Simulation summary

- diamond cubic Si in Fd-3m, interstitial Mo, charge +1, spin 1/2, about C3v symmetry, nucleus: Si with 4 Si at 2.34 to 2.39 Å and 1 Mo at 2.49 Å, 2.49 Å from the atom with the most spin: HSE06 (remark: sensitive to the k-mesh) site spin magnetisation (Voronoi-cell integration) 0.001 electrons, PAW-sphere s spin population of the atom -0.005 electrons, net p-electron spin within the atom's projector augmented-wave sphere -0.018 electrons, d-orbital spin population in the atom's PAW sphere 0.014 electrons